First-principles data

With HISS, we obtain for Ru-site Mn (site 1 of 2) in TiTaRu₂ in Cmmm (1 out of 12) an electronic density of states near the Fermi level (within about 0.4 eV) of 0.343 states/eV per atom.